| Crystal | Space group | Case | Theory | Remark | Result |
|---|---|---|---|---|---|
| gaseous GaMe3(OH2) | - | name: aquatrimethylgallium | binary-encounter-Bethe (BEB) theory on G0W0 levels//ωB97X-D3(BJ) | not checked against measurements | total electron impact ionisation cross-section at 70 eV 15.9 Å²; total electron impact ionisation cross-section at 100 eV 15.6 Å²; total electron impact ionisation cross-section at 200 eV 12.6 Å²; total electron impact ionisation cross-section at 500 eV 7.63 Å²; total electron impact ionisation cross-section at 1000 eV 4.74 Å² |
| CH3CH(CH2)CH3 adlayer on Al-terminated D0_23 ZrAl3(110) | - | 1.47 nm² cell | RPBE//rev-vdW-DF2 | not checked against measurements | adlayer formation energy per adsorbate at 0.7/nm², with gaseous CH4 and H2 as reference states 3.08 eV; adlayer formation energy per adsorbate at 1.4/nm², with gaseous CH4 and H2 as reference states 3.11 eV; adlayer formation energy per adsorbate at 2.0/nm², with gaseous CH4 and H2 as reference states 3.11 eV; adlayer formation energy per adsorbate at 2.7/nm², with gaseous CH4 and H2 as reference states 3.14 eV; adlayer formation energy per adsorbate at 3.4/nm², with gaseous CH4 and H2 as reference states 3.21 eV; adlayer formation energy per adsorbate at 4.1/nm², with gaseous CH4 and H2 as reference states 3.32 eV |
| amorphous indium gallium oxide with an atomic In:Ga ratio of 3:1 | - | O atom (bonded to 3 In and 1 Ga; 2.88 Å from the defect) at an O vacancy (charge +2; the missing O was bonded to 4 In; nearest metals In at 2.5 Å, In at 2.6 Å, In at 2.7 Å, In at 2.8 Å and Ga at 2.9 Å) | DFT (r2SCAN) | not checked against measurements; a learned potential made the glass; without the cell's charged background, about 0.2 eV higher per unit of positive charge; with the core hole its sign may differ | O 1s binding energy shift in the initial-state approximation, relative to the O mean in the pristine film 0.30 eV; change in the atom's initial-state O 1s binding energy on introducing the defect 0.20 eV |
| ferroelectric LiNbO3 | R3c | interstitial Fe | hybrid DFT (HSE06) | a lower state may be missing; a less sure level; less sure for a partly filled d or f shell; an unsure finite-size correction; the carriers may be the host's own; a charge may not be stable; the host's gap is unsure; this method missed its lab check | (+6/+5) thermodynamic transition level above the valence band edge 0.61 eV; (+6/+5) thermodynamic transition level below the conduction band edge 4.52 eV |
| HCOOH(ad) → HCOO(ad) + H(ad) on EtCp/Ir(111) (EtCp precoverage 1.9 × 10¹⁴ cm⁻²) | - | 1.61 nm² cell | RPBE//rev-vdW-DF2 | any barrier to entering the layer is left out | transition-state energy relative to the gas-phase reactant 0.55 eV |
| hydroxylated α-Al2O3(1-102), with 4.1 terminal OH and 4.1 bridging OH per nm², after replacing 8.2 OH per nm² by Cl | - | 1.22 nm² cell | HSE06//r2SCAN+rVV10 | a rebuilt layer, which a real surface needn't reach; the starting surface has a lower form | VBM of the upper half of the slab vs. vacuum -8.84 eV; conduction band minimum of the slab's upper half relative to vacuum -2.52 eV |
| the reaction Cu(hfac)(vtms)(g) + 7 (CH3)2NNH2(g) → Cu(s) + vtms(g) + 7 CH3NCH2(g) + 3 HCN(g) + 2 CO(g) + 13/2 H2(g) + 2 N2(g) + 6 HF(g) | - | hfac: hexafluoroacetylacetonate, vtms: vinyltrimethylsilane, SiC5H12 | RPBE//rev-vdW-DF2 | this method missed its lab check, putting depositions too far uphill | reaction energy (electronic) 2.66 eV; ΔrG at 200 °C, pi = 1 bar for every gas -14.06 eV; ΔrG at 300 °C, pi = 1 bar for every gas -16.97 eV; ΔrG at 400 °C, pi = 1 bar for every gas -19.91 eV |
| AlN | - | Y_Al-Hf_Al complex, charge -1, spin 1, about Cs symmetry, nucleus: Hf with 5 N at 2.08 to 2.85 Å, part of the defect and with the most spin | PBEsol on HSE06 geometries | hardly checked against measurements for such a metal; the orbital term is left out, and may be large; the isotropic part lacks core polarization | ¹⁷⁷Hf isotropic hyperfine parameter a_iso 59.5 MHz; ¹⁷⁷Hf anisotropic hyperfine parameter b (A∥ = a + 2b) -7.39 MHz |
| WF adsorbed on (112)-oriented, Si-terminated tetragonal WSi2 after prior adsorption of 9.6 F atoms/nm² | - | 1.24 nm² cell | rev-vdW-DF2 | the surface itself rearranges; may include a further rebuilding of the surface | q_ads (Bader) 0.14 e; change in work function due to adsorption 0.02 eV; top harmonic vibrational frequency of the adsorbed species 660 cm⁻¹ |
| amorphous In-Ga-Zn-O (In:Ga:Zn = 3:1:1) | - | O atom (bonded to 2 In and 1 Ga; 1.82 Å from the defect) at interstitial H (charge +1; as a hydroxyl; nearest metals Zn at 2.4 Å, Zn at 2.4 Å, In at 2.7 Å, In at 2.9 Å and Ga at 3.0 Å) | DFT (r2SCAN) | not checked against measurements; a learned potential made the glass; without the cell's charged background, about 0.2 eV higher per unit of positive charge; with the core hole its sign may differ | O 1s binding energy shift in the initial-state approximation, relative to the O mean in the pristine film 0.43 eV; change in the atom's initial-state O 1s binding energy on introducing the defect 0.22 eV |
| gas-phase reaction Ru(CO)4(C5H5N) → Ru(CO)4 + C5H5N | - | py: pyridine | B2GP-PLYP-D3(BJ)//ωB97X-D3(BJ) | not checked against measurements | bond dissociation energy at 0 K 1.18 eV |
| N_As near the interface of Al2O3 on In0.5Ga0.5As(001) with As termination | - | 3.8 Å into the In0.5Ga0.5As from interface 1, the upper As-terminated (001) face of In0.5Ga0.5As against Al2O3 | HISS | one site in one model; shallow levels aren't counted | q (E_VBM ≤ EF ≤ E_CBM, In0.5Ga0.5As) 0.00 e |